Simulation summary

We ran MACE-MPA-0 (machine-learned potential) on In5As2P2Sb (P1, triclinic) (ordered P1 structure with 56% unlike-atom pairs) and found that its energy relative to the P1 order with 67% unlike pairs is 1.158 meV/atom.
When Zr3S2Te2Se2 (P1) (P1 order with 53% unlike pairs) is calculated with rev-vdW-DF2, the energy relative to the P1 order with 67% unlike pairs is 0.624 meV/atom.
We ran SCAN0 on CuAgAl2S3Te (Pm, monoclinic) (remark: doubtful: it includes the strain energy of another functional's geometry) and found that its energy relative to the P1 order with 67% unlike pairs is 80.59 meV/atom.
When AgCuGa2Te3Se (P1) (P1 order with 50% unlike pairs) is calculated with hybrid DFT (HSE06) (remark: doubtful: it includes the strain energy of another functional's geometry), the energy relative to the P1 order with 67% unlike pairs is 48.17 meV/atom.